Computed values

Q: What does r2SCAN+rVV10 give for the monoclinic Bi₂InS₄Cl (010) surface (C2/m, monoclinic) (d_slab = 9.7 Å)?
A: The calculated smallest direct gap is 1.825 eV.

Task: estimate the LDA result for As-site Sb (Sb(As)) in chalcopyrite CdGeAs₂ (1/16 substitution) (remark: doubtful: it includes the strain energy of another functional's geometry).
Answer: substitution energy 0.36 eV

Task: estimate the PBEsol result for the tetragonal CrAl (110) surface (P4/nmm, tetragonal) (d_slab = 12.6 Å).
Answer: density of states within about 0.2 eV of the Fermi level 0.697 states/eV per atom

Task: estimate the r2SCAN result for the (101) surface of Nb3Pd2 (I4/mmm) (8.3 Å film).
Answer: mean distance to the nearest neighbour 2.711 Å, distance between the film's outermost nuclei 7.710 Å and shortest distance between two atoms 2.599 Å